DFT results

Compound, Symmetry, System, Functional, Remark, Result
tetragonal Bi₂O₂S, "I4/mmm, No. 139", -, PET-MAD-S 1.6 (machine-learned potential), -, stiffness matrix element C11 173.0 GPa; stiffness matrix element C12 73.81 GPa; stiffness matrix element C13 44.37 GPa; stiffness matrix element C33 145.2 GPa; stiffness matrix element C44 -1.93 GPa
IrCoSi2, P21, -0.5% biaxial strain in the (001) plane, PBEsol, -, average volume per atom 12.0 Å3/atom
LiSbSe2, I41/amd, +0.75% biaxial strain in the (100) plane, HSEsol, -, computed band-gap energy 0.00 eV
rhombohedral MnGeO₃, "R3c, No. 161", "biaxially strained by -3.6% in the (0001) plane, cell otherwise fixed", RPBE, -, total magnetic moment per atom 0.00 μB per atom
trigonal MgCo₅O₆, "P3m1, No. 156", at p = 8 GPa, PBE, -, total magnetic moment per atom 1.20 μB per atom
Sn4S7Se, Pm, -, PBE+D3(BJ), -, average volume per atom 22.9 Å3/atom
trigonal HfZrS₂Se₂, "P-3m1, No. 164", -, r²SCAN+rVV10, -, minimum optical phonon frequency ω_min at the Γ point (imaginary modes negative) 25.30 cm-1
InGa3P4, R3m, +1.6% biaxial strain in the (11-20) plane, PBEsol, -, computed direct band gap 0.769 eV
monoclinic GeSi₂N₄, "P2₁/m, No. 11", -, vdW-DF-C09, -, average electron effective mass 0.49 m₀
diamond cubic Si, "Fd-3m, No. 227", -, PBEsol, doubtful: it includes the strain energy of another functional's geometry, total energy per atom referenced to the hexagonal diamond (lonsdaleite) phase -9.75 meV per atom
orthorhombic In₂GaAlN₄, "Ama2, No. 40", -, HSE06@PBE, -, computed band-gap energy 1.73 eV
YCo4Ni, P-6m2, -, PBE, -, average volume per atom 13.7 Å3/atom
hexagonal HfZrN₂, "P-6m2, No. 187", biaxially strained by +1.5% in the (10-10) plane, r2SCAN, doubtful, average Fermi velocity 4.731 10⁵ m/s
rhombohedral In₂TeSe, "R3m, No. 160", -, PET-OMAD-S+D3(BJ) (machine-learned potential), -, ΔH_f -0.30 eV atom⁻¹
hexagonal Zr₂TiC, "P6₃/mmc, No. 194", biaxially strained by -1.6% in the (0001) plane, PBEsol, -, D(E) averaged from about 0.2 eV below to about 0.2 eV above E_F 0.624 states/eV per atom; strain-induced change in total energy 8.601 meV per atom; mean in-plane normal stress in the tension-positive convention -5.114 GPa
rhombohedral Zr₄TiO₁₀, "R-3m, No. 166", -, SevenNet-l3i5 (machine-learned potential), -, bulk elastic modulus 235 GPa
monoclinic NaMgBO₃, "C2/c, No. 15", -, r²SCAN+rVV10, -, ΔH_f -2.70 eV atom⁻¹
NbSSe, -, "ultrathin sheet, -0.75% in-plane biaxial strain", LDA, doubtful, work function Φ 5.86 eV
orthorhombic LiMn₂HgF₇, "Imma, No. 74", -, PBE+U, -, cell parameter a 7.525 Å; unit-cell parameter b 7.605 Å; c-axis lattice parameter 10.69 Å
monoclinic LaPb₂TaO₆, "C2/m, No. 12", biaxially strained by +1.5% in the (001) plane, MACE-MPA-0 (machine-learned potential), -, average volume per atom 15.9 Å3/atom
monoclinic Ge₃Si₅, "C2/c, No. 15", -, PBE, -, cell parameter a 7.885 Å; unit-cell parameter b 11.15 Å; c-axis lattice parameter 8.818 Å; density 3.432 g/cm^3; average distance from each atom to its closest neighbor 2.390 Å; angle between the a and c axes of the conventional cell 116.6 °
hexagonal B₂NAs, "P-6m2, No. 187", -, rev-vdW-DF2, -, ΔH_f 0.68 eV atom⁻¹
rhombohedral Sn₅Si₉, "R3m, No. 160", -, PBEsol, -, average volume per atom 24.8 Å3/atom
Ta4Ru2C3N3, P-62m, "+3% biaxial strain in the (10-10) plane, other dimensions held", PET-OMAD-S (machine-learned potential), -, strain-induced change in total energy 40.58 meV per atom; mean in-plane normal stress in the tension-positive convention 19.06 GPa